Calculated properties

Task: estimate the RPBE on rescaled r2SCAN geometries result for cleavage along the (11-20) plane of Bi in R-3m, #166 (A7 structure, cut along a stepped path in a 7.85 Å by 8.69 Å in-plane supercell, 108° between the cell vectors) (remark: not checked against measurements; may depend on the slab's thickness).
Answer: relaxed W_sep (two-surface total, lowest-energy r2SCAN geometry found) 0.504 J m⁻²

Q: What does r²SCAN give for an extra Sn atom in amorphous SiO2 with one OH group to six Si (mean over cells' lowest sites) (remark: not checked against measurements; the glass is a bond-switching model)?
A: The ε(+2/0) − Ev is 2.59 eV.

Task: estimate the TASK on r2SCAN geometries result for Zn2SnO4 (P4122) with W at 6.25% of the Sn positions and a dopant density of 7.7×10^20 cm^-3 (neutral dopants in a periodic supercell, undoped r2SCAN lattice parameters, without SOC) (remark: not checked against measurements; dopant states pin the Fermi level, so the carrier count is an estimate).
Answer: calculated W d in-gap level position (majority spin, mean) relative to the valence band maximum 2.93 eV, calculated Ed,min − EV for the majority-spin W d level in the gap 2.89 eV, calculated top of the majority-spin W d impurity band in the band gap, measured from the valence band maximum 2.97 eV, filling fraction of the majority-spin W d state in the bandgap 100 % and W character of the majority spin in-gap W d level 70 %

Task: estimate the transition-state theory with Eckart tunneling on PBE0-D3(BJ)//ωB97X-D3(BJ) result for the protonolysis reaction W(CH3)5(NH2)(g) + NH3(g) → W(CH3)4(NH2)2(g) + CH4(g) (remark: the same calculation in ωB97M-V missed its lab check on rates).
Answer: log10 k at 100 °C (high-pressure limit, k in cm³ molecule⁻¹ s⁻¹) -22.3, log10 k at 200 °C (high-pressure limit, k in cm³ molecule⁻¹ s⁻¹) -20.9, log10 k at 300 °C (high-pressure limit, k in cm³ molecule⁻¹ s⁻¹) -19.9 and log10 k at 400 °C (high-pressure limit, k in cm³ molecule⁻¹ s⁻¹) -19.1

Task: estimate the LAK on r2SCAN geometries result for an In atom (neighbours O at 2.05, 2.08 and 2.11 Å; H at 2.17 Å; nearest metal Zn at 2.68 Å; 1.96 Å from the defect) with the most spin in its sphere at an O vacancy holding one H (charge 0; as H on metal; the missing O was bonded to 2 In, 1 Ga and 1 Zn; nearest metals Ga at 1.8 Å, In at 2.0 Å, In at 2.5 Å, Zn at 2.6 Å and In at 3.2 Å) in InGaZnO4 in a low-density amorphous state at 5.53 g/cm³ (remark: not checked against measurements; a learned potential made the glass; the isotropic part lacks core polarization; this form is never the stable one in HSE06).
Answer: ¹¹⁵In hyperfine tensor average (Axx + Ayy + Azz)/3 4390 MHz, ¹¹⁵In HFCC (smallest-magnitude principal component) 4281 MHz, ¹¹⁵In A-tensor principal value (middle by absolute value) 4287 MHz and ¹¹⁵In A-tensor principal value (largest by absolute value) 4602 MHz

Q: What does PBE0-D3(BJ)//ωB97X-D3(BJ) give for the gas-phase dissociative electron attachment e⁻ + GaMe2(iPr-amd) → GaMe2⁻ + iPr-amd (iPr-amd: N,N'-diisopropylacetamidinato) (remark: not checked against measurements)?
A: The thermochemical reaction threshold ΔE(0 K) is 3.28 eV.

Task: estimate the HSE result for a S–vacancy defect pair (SN–VN) in AlN (+1 charge state, S = 1/2, symmetry close to C1).
Answer: total net spin on aluminum atoms 0.71 electrons, total net spin on nitrogen atoms 0.28 electrons and total net spin on sulfur atoms 0.01 electrons

Q: What does HSE give for Ge on Al's site next to Zn on Al's site in α-Al2O3 in R-3c (charge +1, spin 1/2, about C1 symmetry)?
A: The total net spin on aluminum atoms is -0.01 electrons, the total net spin on germanium atoms is 0.00 electrons, the total net spin on oxygen atoms is 0.88 electrons and the total net spin on zinc atoms is 0.13 electrons.

Task: estimate the RPBE//rev-vdW-DF2 result for the reaction ScBr2* + H* → ScBr* + HBr* on Sc/Si-terminated ScSi(010) (axes c < a < b) (remark: this method puts whole depositions too far uphill).
Answer: ΔE_rxn (species adsorbed separately) 3.32 eV

Task: estimate the ωB97M-V//ωB97X-D3(BJ) result for the gas-phase dissociation IrCp(CO)(thf)⁺ → IrCp(CO)⁺ + THF (thf: tetrahydrofuran) (remark: not checked against measurements).
Answer: dissociation energy (T = 0 K) 2.22 eV

Q: What does PBEsol ΔSCF on r2SCAN+rVV10 geometries give for a surface Ti atom (bonded to 5 N, and to I of the adsorbate; level with the adsorbate-free surface's top heavy atom) beside reacted HI (split into I (on Ti) and H (on Ti)) on clean TiN(100) (adsorbate coverage of 0.86 per nm²) (remark: its lab check passed, but had no case like this; its calibration, in a metal, may not carry over; other products may be lower)?
A: The Ti 2p3/2 binding energy (referenced to the Fermi level, calibrated to one measured line) is 455.03 eV.

Task: estimate the HSE result for a Fe-for-Ge substitution (FeGe) in rutile GeO2 in P42/mnm, #136 (charge +1, spin 3/2, about D2h symmetry, nucleus: Ge with 6 O at 1.86 to 1.90 Å, 2.89 Å from the atom with the most spin, mean of 2 alike).
Answer: ⁷³Ge NQCC (eQV_zz/h) 14.1 MHz, EFG asymmetry parameter η 0.17, atomic spin population (Voronoi partitioning) 0.007 electrons, Ns↑ − Ns↓ in the atom's PAW sphere 0.004 electrons and Np↑ − Np↓ in the atom's PAW sphere 0.005 electrons